DFT (PBEsol) run on Na2LiScCl6 (No. 146), neutral point defect V(Sc), 40-atom host supercell finished: computed max. energy gap near EF = 2.481 eV, computed energy of the lowest unoccupied state relative to the highest occupied state = 0.803 eV
WC run on alpha-GaN, point defect Cl(N), dopant: Cl, 5.56% finished: computed max. energy gap near EF = 1.586 eV, computed energy of the lowest unoccupied state relative to the highest occupied state = 0.000 eV; vs observed: undoped GaN (2H, P63mc): band gap = 3.4 eV
DD-PBE0 run on Na2TiF6 (No. 162) finished: computed max. energy gap near EF = 10.70 eV, computed energy of the lowest unoccupied state relative to the highest occupied state = 10.70 eV
HSE06 hybrid DFT run on Y3Sc2In2N7 (No. 44) finished: computed max. energy gap near EF = 1.738 eV, computed energy of the lowest unoccupied state relative to the highest occupied state = 1.738 eV